Calculations on YSc₂Hf₃C₃N₃ in Cm with LDA (remark: doubtful: it includes the strain energy of another functional's geometry) yield a ΔE_mix vs. C2/m YSc₂Hf₃N₆ and C2/m YSc₂Hf₃C₆ of -86.00 meV/atom.